Simulation summary

Calculations on a surface Hf atom (bonded to 6 O; 0.9 Å below the adsorbate-free surface's top heavy atom) beside reacted SiH4 (split into SiH3 (on Hf and O) and H (on Hf)) on bare monoclinic HfO2(001) (coverage 0.95 per nm²) with r2SCAN ΔSCF on r2SCAN+rVV10 geometries (remark: its lab check passed, but had no case like this; the surface is metastable, as it has a lower form; its calibration, in a metal, may not carry over; other products may be lower; less sure for a transition metal in a compound) yield a core-level Hf 4f7/2 binding energy (from the vacuum level of the adsorbate-free surface, calibrated to one measured line) of 22.11 eV.
With HSE06 ΔSCF on r2SCAN+rVV10 geometries, we obtain for a Hf atom (in Cl3HHfLaO2; bonded to O and 3 Cl, and to O of the surface) of the adsorbed product of the step La-O-H* + HfCl4 → La-O-HfCl3* + HCl (earlier: LaCp3 binds at O-H and loses Cp as CpH, then H2O replaces the grafted group's Cp with OH, releasing CpH (twice)) on α-cristobalite SiO2(101) surface with 4.9 single silanol groups per nm² (surface coverage 0.61 nm⁻²) (remark: its lab check passed, but had no case like this; its calibration, in a metal, may not carry over; the product may have lower forms; less sure, as electrons probably drifted into a level that the hole pulls down; less sure for a transition metal in a compound) a core-level Hf 4f7/2 binding energy (from the vacuum level of the adsorbate-free surface, calibrated to one measured line) of 22.44 eV.
Calculations on a Hf atom (bonded to 4 Br, and to 3 O of the surface) of intact adsorbed HfBr4 on OH-covered 4H-SiC (0001) face (one OH per topmost silicon atom) (surface coverage 1.02 nm⁻²) with r2SCAN ΔSCF on r2SCAN+rVV10 geometries (remark: its lab check passed, but had no case like this; an idealized termination; its calibration, in a metal, may not carry over; less sure for a transition metal in a compound) yield a core-level Hf 4f7/2 binding energy (from the vacuum level of the adsorbate-free surface, calibrated to one measured line) of 21.79 eV.
With PBEsol ΔSCF on r2SCAN+rVV10 geometries, we obtain for a Hf atom (in C9H17HfN2; bonded to 2 N and 5 C, and to Si of the surface) of the adsorbed product of the step Si-H* + HfCp(NMe2)3 → Si-Hf(C5H5)(NMe2)2* + HNMe2 on H–Si(100)(2×1) with one Si–H bond per dimer atom (surface coverage 0.85 nm⁻²) (remark: its lab check passed, but had no case like this; its calibration, in a metal, may not carry over; the product may have lower forms; less sure for a transition metal in a compound) a core-level Hf 4f7/2 binding energy (from the vacuum level of the adsorbate-free surface, calibrated to one measured line) of 20.10 eV.
With HSE06 ΔSCF on r2SCAN+rVV10 geometries, we obtain for a Hf atom (bonded to 4 Cl, and to 3 O of the surface) of intact adsorbed HfCl4 on hydroxylated (111) surface of MgO with a bridging OH coverage of 13.1 nm⁻² (surface coverage 1.09 nm⁻²) (remark: its lab check passed, but had no case like this; its calibration, in a metal, may not carry over; less sure for a transition metal in a compound) a core-level Hf 4f7/2 binding energy (from the vacuum level of the adsorbate-free surface, calibrated to one measured line) of 19.80 eV.
Calculations on a Hf atom (in Cl3Hf; bonded to 3 Cl, and to 3 O of the surface) of the adsorbed product of the step O-H* + HfCl4 → O-HfCl3* + HCl on hydroxyl-terminated alpha-Al2O3(1-102) with 4.1 terminal and 4.1 bridging OH groups per square nanometer (surface coverage 0.82 nm⁻²) with r2SCAN ΔSCF on r2SCAN+rVV10 geometries (remark: its lab check passed, but had no case like this; its calibration, in a metal, may not carry over; the product may have lower forms; less sure for a transition metal in a compound) yield a core-level Hf 4f7/2 binding energy (from the vacuum level of the adsorbate-free surface, calibrated to one measured line) of 22.54 eV.
With PBEsol ΔSCF on r2SCAN+rVV10 geometries, we obtain for a Hf atom (bonded to 4 Cl, and to 2 N of the surface) of intact adsorbed HfCl4 on amorphous Si3N4 with 4.3 NH2 and 4.3 NH per nm² (coverage 0.86 per nm²) (remark: its lab check passed, but had no case like this; one small patch, and a learned potential made the glass; the surface is metastable, as it has a lower form; its calibration, in a metal, may not carry over; less sure, as electrons probably drifted into a level that the hole pulls down; less sure for a transition metal in a compound) a core-level Hf 4f7/2 binding energy (from the vacuum level of the adsorbate-free surface, calibrated to one measured line) of 20.79 eV.
Calculations on a Hf atom (in Cl3Hf; bonded to 3 Cl, and to 3 N of the surface) of the adsorbed product of the step N-H* + HfCl4 → N-HfCl3* + HCl on θ-TaN(0001), with a full layer of NH in the places of the next N (surface coverage 1.12 nm⁻²) with PBEsol ΔSCF on r2SCAN+rVV10 geometries (remark: its lab check passed, but had no case like this; an idealized termination; the slab is probably too thin, so it may be 0.4 eV off; its calibration, in a metal, may not carry over; the product may have lower forms; less sure for a transition metal in a compound) yield a core-level Hf 4f7/2 binding energy (from the Fermi level, calibrated to one measured line) of 15.36 eV.
Calculations on a Hf atom (in C6H18HfN3; bonded to 3 N, and to 2 O of the surface) of the adsorbed product of the step O-H* + Hf(NMe2)4 → O-Hf(NMe2)3* + HNMe2 on hydroxylated m-ZrO2(-111) slab with 4.5 bridge-bonded OH per nm² of surface (surface coverage 0.75 nm⁻²) with PBEsol ΔSCF on r2SCAN+rVV10 geometries (remark: its lab check passed, but had no case like this; its calibration, in a metal, may not carry over; the product may have lower forms; less sure for a transition metal in a compound) yield a core-level Hf 4f7/2 binding energy (from the vacuum level of the adsorbate-free surface, calibrated to one measured line) of 19.83 eV.
With r2SCAN ΔSCF on r2SCAN+rVV10 geometries, we obtain for a Hf atom (in C6H18HfN3; bonded to 3 N, and to 3 N of the surface) of the adsorbed product of the step N-H* + Hf(NMe2)4 → N-Hf(NMe2)3* + HNMe2 on TiN(111), with a full layer of NH in the places of the next N (coverage 1.08 per nm²) (remark: its lab check passed, but had no case like this; an idealized termination; its calibration, in a metal, may not carry over; the product may have lower forms; less sure for a transition metal in a compound) a core-level Hf 4f7/2 binding energy (from the Fermi level, calibrated to one measured line) of 15.65 eV.